formula	symmetry	method	net moment [μB/atom]
zinc beryllium selenide (ZnBeSe2)	No. 122	r2SCAN+rVV10	0.00
magnesium cadmium antimonide (Mg2CdSb6)	No. 98	r2SCAN+rVV10	0.00
Zr-Mn-Co-Zn compound ZrMnCo4Zn2	No. 166	DFT-r2SCAN	0.00
CdCN2	P63/mmc	r2SCAN+D4	0.00